Relaxed structures from a DFT study of the etch step *TiF + HCl(g) → *TiF-Cl + H (on 1 O) (HCl splitting its H-Cl bond) on fluorinated rutile TiO2(110), with 5.2 terminal F and 5.2 bridging F per nm²

They can include metastable forms and reference structures, such as a clean host or a free molecule. Learned potentials proposed many of the starting structures, and made any amorphous part.

A slab (ClF12H13O72Ti36), relaxed in r2SCAN+rVV10 with the first 54 atoms held:
134
Lattice="10.9719 0 0 3.3121 10.4601 0 0 0 27.5" pbc="T T F"
H 0.694 0.504 6
H 3.074 2.247 6
H 5.455 3.991 6
H 7.835 5.734 6
H 10.216 7.477 6
H 12.597 9.221 6
H 6.2 1.511 6.433
O 2.484 1.582 6.391
O 4.865 3.325 6.391
H 8.581 3.255 6.433
H 10.962 4.998 6.433
O 7.245 5.068 6.391
H 2.371 6.741 6.433
O 9.626 6.812 6.391
H 4.751 8.485 6.433
O 12.007 8.555 6.391
H 7.132 10.228 6.433
O 3.415 10.299 6.391
O 6.676 0.872 7.001
O 9.057 2.615 7.001
O 11.438 4.358 7.001
O 2.846 6.102 7.001
O 5.227 7.845 7.001
O 7.608 9.588 7.001
Ti 0 0 8.27
Ti 5.486 0 8.27
O 9.032 0.152 8.27
O 4.321 1.591 8.27
Ti 2.381 1.743 8.27
Ti 7.867 1.743 8.27
O 11.413 1.895 8.27
O 6.701 3.335 8.27
Ti 4.761 3.487 8.27
Ti 10.247 3.487 8.27
O 2.821 3.639 8.27
O 9.082 5.078 8.27
Ti 1.656 5.23 8.27
Ti 7.142 5.23 8.27
O 5.202 5.382 8.27
O 11.463 6.821 8.27
Ti 4.037 6.973 8.27
Ti 9.523 6.973 8.27
O 7.583 7.125 8.27
O 2.871 8.565 8.27
Ti 6.417 8.717 8.27
Ti 11.903 8.717 8.27
O 9.963 8.869 8.27
O 5.252 10.308 8.27
O 6.676 0.872 9.538
O 9.057 2.615 9.538
O 11.438 4.358 9.538
O 2.846 6.102 9.538
O 5.227 7.845 9.538
O 7.608 9.588 9.538
O 2.404 1.735 10.28
O 4.785 3.478 10.28
O 7.167 5.222 10.28
O 9.547 6.966 10.279
O 11.928 8.709 10.28
O 3.334 10.451 10.281
O 8.619 0.723 11.531
Ti 6.679 0.852 11.499
O 4.76 0.998 11.542
O 11 2.466 11.529
Ti 9.057 2.6 11.499
O 7.141 2.742 11.543
O 2.409 4.209 11.532
Ti 11.441 4.339 11.498
O 9.521 4.485 11.541
O 4.79 5.953 11.529
Ti 2.849 6.085 11.502
O 11.903 6.229 11.544
O 7.17 7.696 11.532
Ti 5.228 7.827 11.502
O 3.311 7.972 11.542
O 9.551 9.439 11.53
Ti 7.609 9.571 11.499
O 5.691 9.715 11.543
Ti 1.163 0.83 11.579
Ti 3.542 2.57 11.571
Ti 5.92 4.313 11.573
Ti 8.299 6.056 11.576
Ti 10.68 7.796 11.569
Ti 13.067 9.548 11.563
O 2.396 1.732 12.819
O 4.777 3.478 12.82
O 7.157 5.221 12.821
O 9.54 6.963 12.82
O 11.922 8.708 12.823
O 3.328 10.45 12.821
O 6.692 0.856 13.52
O 9.076 2.602 13.52
O 11.452 4.34 13.518
O 2.871 6.089 13.521
O 5.242 7.826 13.523
O 7.627 9.575 13.519
Ti 7.935 1.658 14.709
Ti 10.313 3.406 14.716
Ti 1.726 5.145 14.703
Ti 4.105 6.889 14.734
Ti 6.483 8.633 14.707
Ti 8.864 10.377 14.715
O 9.03 0.166 14.764
O 4.358 1.55 14.802
O 11.412 1.909 14.774
O 6.739 3.295 14.801
O 2.82 3.648 14.769
O 9.12 5.038 14.803
O 5.202 5.395 14.781
O 11.502 6.783 14.796
O 7.586 7.138 14.774
O 2.909 8.524 14.809
O 9.962 8.881 14.773
O 5.288 10.267 14.803
Ti 2.44 1.675 14.906
Ti 4.822 3.415 14.904
Ti 7.201 5.16 14.906
Ti 9.58 6.905 14.905
Ti 11.964 8.644 14.871
Ti 3.372 10.393 14.901
F 6.699 0.853 16.018
F 9.077 2.593 16.018
F 11.46 4.342 16.015
F 2.859 6.07 16.014
F 5.261 7.826 16.017
F 7.628 9.569 16.017
F 11.893 8.756 16.644
F 10.94 0.04 16.651
F 2.371 1.768 16.655
F 4.75 3.509 16.653
F 7.135 5.256 16.656
F 9.522 6.997 16.656
H 13.277 8.434 18.151
Cl 3.29 7.836 18.719
